Computed values

Task: estimate the r2SCAN+U result for tetragonal MgZn2MnO4 (space group I-42m, tetragonal).
Answer: Zn 3d PDOS per atom integrated over occupied states 9.9, centre of gravity of the occupied Zn 3d states with respect to the top of the valence band -5.09 eV, Mn 3d PDOS per atom integrated over occupied states 5.2, centre of gravity of the occupied Mn 3d states with respect to the top of the valence band -2.07 eV, O 2p PDOS per atom integrated over occupied states 5.4 and centre of gravity of the occupied O 2p states with respect to the top of the valence band -3.27 eV

Q: What does DFT (r2SCAN) give for orthorhombic Y3AgC (space group Pnma, orthorhombic)?
A: The Y 4d PDOS per atom integrated over occupied states is 1.9, the EF-referenced center of mass of the occupied Y 4d partial DOS is -1.74 eV, the Ag 4d PDOS per atom integrated over occupied states is 9.7, the EF-referenced center of mass of the occupied Ag 4d partial DOS is -5.15 eV, the C 2p PDOS per atom integrated over occupied states is 3.4 and the EF-referenced center of mass of the occupied C 2p partial DOS is -2.03 eV.

Q: What does DFT (r2SCAN) give for tetragonal Sr2IrPt3Ga4 (space group P-4m2, tetragonal)?
A: The Ga 4p PDOS per atom integrated over occupied states is 2.3 and the EF-referenced center of mass of the occupied Ga 4p partial DOS is -3.41 eV.

Task: estimate the DFT (r2SCAN) result for Ag4ZnIn2 (space group C2/m).
Answer: Ag 4d PDOS per atom integrated over occupied states 9.8, EF-referenced center of mass of the occupied Ag 4d partial DOS -5.22 eV, Zn 3d PDOS per atom integrated over occupied states 10, EF-referenced center of mass of the occupied Zn 3d partial DOS -7.73 eV, In 5s PDOS per atom integrated over occupied states 1.4 and EF-referenced center of mass of the occupied In 5s partial DOS -5.56 eV